{"formula": "alpha-cristobalite SiO2 (101) surface carrying 4.9 × 10¹⁴ single silanols/cm²", "case": "band of the skeletal bend at CH bonded to two C and Mg (the lower in wavenumber of 2 such; 2 modes per cell) at the reacting site after the step O-SiMe3* + MgCp2 → O-Mg(C5H5)* + Si(C5H5)Me3 (earlier: SiMe3(NMe2) binds at O-H and loses NMe2 as HNMe2), 1.6 nm² supercell", "xc": "r2SCAN+rVV10", "remark": "not checked against measurements; the product may have lower forms", "IR band intensity per simulation cell (electric field along the surface normal) [km/mol]": 0.4}
{"formula": "β-Si3N4(0001) surface terminated with 6.0 NH2 and 6.0 NH per nm²", "case": "band of the antisymmetric C-H stretch of CH3 bonded to C (12 modes per cell) at the reacting site after the step N-H* + Mo(NtBu)2(NMe2)2 → N-Mo(NtBu)2(NMe2)* + HNMe2, 1.5 nm² supercell", "xc": "DFT (PBEsol)", "remark": "not checked against measurements; the product may have lower forms", "IR band intensity per simulation cell (electric field along the surface normal) [km/mol]": 43}
{"formula": "Si(100)-(2×1), with one NH2 and one H on each dimer, and every NH2 on the same side of the row", "case": "band of the scissor of NH2 bonded to Hf and Si (one mode per cell) at the reacting site after the step N-H* + Hf(NEtMe)4 → N-Hf(NEtMe)3* + HNEtMe, 1.2 nm² cell", "xc": "r2SCAN+rVV10", "remark": "not checked against measurements; the product may have lower forms", "IR band intensity per simulation cell (electric field along the surface normal) [km/mol]": 1.7}
{"formula": "amorphous InGaZnO4 surface with 6.9 OH groups per nm²", "case": "band of the bend of OH bonded to two Zn (the lower in wavenumber of 2 such; one mode per cell) at the reacting site before the step O-SiH3* + H2O → O-SiH2(OH)* + H2 (earlier: SiH3(NiPr2) binds at O-H and loses NiPr2 as HNiPr2), 1.2 nm² supercell", "xc": "r2SCAN+rVV10", "remark": "not checked against measurements; one small patch, and a learned potential made the glass", "IR band intensity per simulation cell (electric field along the surface normal) [km/mol]": 0.0}
{"formula": "hydroxylated (-111) surface of monoclinic HfO2 with 2.3 terminal OH/nm² and 2.3 bridging OH/nm²", "case": "band of the bend of OH bonded to two Hf (the lower in wavenumber of 2 such; 2 modes per cell) at the reacting site after the step O-H* + MoF6 → O-MoF5* + HF, 1.3 nm² supercell", "xc": "DFT (PBEsol)", "remark": "not checked against measurements; other bonds also changed, which the equation doesn't show; the product may have lower forms; rough, from few k-points", "infrared intensity per cell, sum of the two in-plane polarizations [km/mol]": 400}